DFT results

In5P3Te3 (Cm) by HSE06 → formation enthalpy -0.34 eV per atom
Nb6GeSb (Pm-3), (321) surface by r2SCAN → γ_surf 2.14 J/m²
Ag18Bi5TaSe18 (P1) by r2SCAN+rVV10 → average volume per atom 23.6 Å³/atom
WMo3Se8 (P-6m2), As substitutional on Se by a hydrogen-like model (on r2SCAN+rVV10's band mass) (remark: a hydrogen-like estimate) → depth ΔE of the deepest defect level from the closer of E_c and E_v 0.09 eV, dopant acceptor level above the VBM 0.09 eV